Simulation summary

DFT-PBEsol run on D03 Fe₃Si (110), 3.9 Å slab finished: mean distance to the nearest neighbour = 2.383 Å, distance between the film's outermost nuclei = 2.201 Å, shortest distance between two atoms = 2.381 Å
DFT-PBE run on Zn5S4Te (I-4m2), (100) surface, 7.9 Å film finished: mean distance to the nearest neighbour = 2.340 Å, distance between the film's outermost nuclei = 6.803 Å, shortest distance between two atoms = 2.290 Å
DFT (LDA) run on IrMn (110) (#123), 3.7 Å slab finished: mean distance to the nearest neighbour = 2.556 Å, distance between the film's outermost nuclei = 1.976 Å, shortest distance between two atoms = 2.545 Å
DFT-PBE run on HfWN2 (P-6m2), (11-20) surface, 7.4 Å film finished: mean distance to the nearest neighbour = 2.123 Å, distance between the film's outermost nuclei = 6.056 Å, shortest distance between two atoms = 2.008 Å
DFT-PBE run on ZnHgTe₂ (112̄0) (#160), 11.3 Å slab finished: mean distance to the nearest neighbour = 2.698 Å, distance between the film's outermost nuclei = 9.770 Å, shortest distance between two atoms = 2.625 Å
DFT-PBE run on h-TiAl₂ (010), 12.2 Å slab finished: mean distance to the nearest neighbour = 2.729 Å, distance between the film's outermost nuclei = 10.34 Å, shortest distance between two atoms = 2.683 Å
DFT (LDA) run on Al₂NP (112̄0) (#156), 6.9 Å slab finished: mean distance to the nearest neighbour = 1.952 Å, distance between the film's outermost nuclei = 6.318 Å, shortest distance between two atoms = 1.800 Å
DFT-PBE run on CuInSSe (Cc), (010) surface, 4.0 Å film finished: mean distance to the nearest neighbour = 2.364 Å, distance between the film's outermost nuclei = 2.448 Å, shortest distance between two atoms = 2.222 Å
DFT-PBE run on tetragonal SnP (100), 7.7 Å slab finished: mean distance to the nearest neighbour = 2.596 Å, distance between the film's outermost nuclei = 5.643 Å, shortest distance between two atoms = 2.576 Å
DFT-PBE run on NiIn₂ (101) (#140), 8.4 Å slab finished: mean distance to the nearest neighbour = 2.643 Å, distance between the film's outermost nuclei = 7.116 Å, shortest distance between two atoms = 2.594 Å
DFT-PBEsol run on Ni2CuZn (Fm-3m), (110) surface, 8.0 Å film finished: mean distance to the nearest neighbour = 2.417 Å, distance between the film's outermost nuclei = 6.369 Å, shortest distance between two atoms = 2.409 Å
DFT-PBEsol run on CrPAs (100) (#12), 7.3 Å slab (remark: doubtful) finished: mean distance to the nearest neighbour = 2.339 Å, distance between the film's outermost nuclei = 5.978 Å, shortest distance between two atoms = 2.280 Å
DFT-PBEsol run on RuCo₆ (001) (#12), 5.5 Å slab finished: mean distance to the nearest neighbour = 2.388 Å, distance between the film's outermost nuclei = 4.493 Å, shortest distance between two atoms = 2.378 Å
DFT-PBEsol run on D019 YAl₃ (0001) (#194), 9.1 Å slab finished: mean distance to the nearest neighbour = 2.836 Å, distance between the film's outermost nuclei = 6.927 Å, shortest distance between two atoms = 2.744 Å
DFT-PBE run on SiS₂, (110) surface slab, ca. 10 Å thick, outermost sulfur exchanged for selenium finished: mean distance to the nearest neighbour = 2.133 Å, height between the outermost atoms = 10.15 Å, distance from a replaced site to the nearest atom of the rest of the film = 2.089 Å
DFT-PBEsol run on B2 CoAl (110), 10.0 Å slab finished: mean distance to the nearest neighbour = 2.415 Å, distance between the film's outermost nuclei = 8.192 Å, shortest distance between two atoms = 2.374 Å
rev-vdW-DF2 run on BN (P-6m2), sheet, 3 layers finished: mean distance to the nearest neighbour = 1.449 Å, height between the outermost atoms = 6.547 Å, mean spacing of the layers = 3.273 Å
DFT-PBE run on SiTiN₂ (112̄0) (#166), 4.2 Å slab finished: mean distance to the nearest neighbour = 1.978 Å, distance between the film's outermost nuclei = 2.746 Å, shortest distance between two atoms = 1.929 Å
DFT-PBEsol run on ReTe₂ (110) (#205), 9.2 Å slab finished: mean distance to the nearest neighbour = 2.608 Å, distance between the film's outermost nuclei = 8.442 Å, shortest distance between two atoms = 2.531 Å
DFT-PBEsol run on hcp Re (112̄0) (#194), 4.1 Å slab finished: mean distance to the nearest neighbour = 2.520 Å, distance between the film's outermost nuclei = 2.508 Å, shortest distance between two atoms = 2.508 Å
DFT-PBEsol run on 2H-CuInO₂ (112̄0) (#194), 8.3 Å slab finished: mean distance to the nearest neighbour = 1.895 Å, distance between the film's outermost nuclei = 6.605 Å, shortest distance between two atoms = 1.807 Å
DFT-PBEsol run on IrCoNiSi₆ (112̄0) (#156), 7.7 Å slab finished: mean distance to the nearest neighbour = 2.301 Å, distance between the film's outermost nuclei = 6.372 Å, shortest distance between two atoms = 2.237 Å
DFT (LDA) run on InGaZnO4 (R3m), (11-20) surface, 8.2 Å film finished: mean distance to the nearest neighbour = 1.921 Å, distance between the film's outermost nuclei = 6.748 Å, shortest distance between two atoms = 1.829 Å
DFT-PBE run on SrCeO3 (P3m1), (11-20) surface, 3.9 Å film (remark: doubtful) finished: mean distance to the nearest neighbour = 2.161 Å, shortest distance between two atoms = 2.089 Å
DFT-PBE run on W2MoSi6 (C2/m), (100) surface, 3.9 Å film finished: mean distance to the nearest neighbour = 2.523 Å, distance between the film's outermost nuclei = 2.497 Å, shortest distance between two atoms = 2.481 Å
DFT-PBEsol run on auricupride (AuCu₃), (111) surface plane, 12.9 Å slab finished: mean distance to the nearest neighbour = 2.590 Å, distance between the film's outermost nuclei = 10.79 Å, shortest distance between two atoms = 2.546 Å
DFT-PBEsol run on Nb (311), 5.5 Å slab finished: mean distance to the nearest neighbour = 2.639 Å, distance between the film's outermost nuclei = 4.353 Å, shortest distance between two atoms = 2.527 Å
DFT-PBEsol run on IrCo₆ (101̄1) (#148), 12.5 Å slab finished: mean distance to the nearest neighbour = 2.404 Å, distance between the film's outermost nuclei = 11.60 Å, shortest distance between two atoms = 2.339 Å
DFT-PBEsol run on Ge₂N₂O (010) (#36), 11.6 Å slab finished: mean distance to the nearest neighbour = 1.792 Å, distance between the film's outermost nuclei = 10.24 Å, shortest distance between two atoms = 1.739 Å
DFT-PBE run on CaMg, (112̄0) surface slab, ≈7-Å-thick layer, film plane {110} in the underlying cubic frame, outermost Ca exchanged for Li finished: mean distance to the nearest neighbour = 3.257 Å, height between the outermost atoms = 5.075 Å, distance from a replaced site to the nearest atom of the rest of the film = 3.273 Å
DFT-PBE run on LiFeAs, (100) surface slab, ca. 8 Å thick, outermost lithium exchanged for sodium finished: mean distance to the nearest neighbour = 2.444 Å, height between the outermost atoms = 6.972 Å, distance from a replaced site to the nearest atom of the rest of the film = 2.928 Å
DFT-PBE run on HfTiSi₄ (001) (#13), 12.2 Å slab finished: mean distance to the nearest neighbour = 2.542 Å, distance between the film's outermost nuclei = 11.01 Å, shortest distance between two atoms = 2.410 Å